* bare W(110), reaction [CH3O3S]* + Hf(NMe2)4 → NMe2* + [CH3O3S]Hf(NMe2)3* (Hf(NMe2)4 = tetrakis(dimethylamido)hafnium) at a full inhibitor layer of methanesulfonic acid (bound by MeSO3H → CH3SO3* + ½ H2; 6.1 per nm²), less one molecule per cell,, 1.48 nm² cell: r²SCAN+rVV10 (remark: an unconfirmed saddle) Bader atomic charge of the W atom taking part in the reaction, at the transition state 0.26 e, Bader atomic charge of the O atom taking part in the reaction, at the transition state -1.41 e, Bader atomic charge of the Hf atom taking part in the reaction, at the transition state 2.54 e, Bader atomic charge of the N atom taking part in the reaction, at the transition state -1.15 e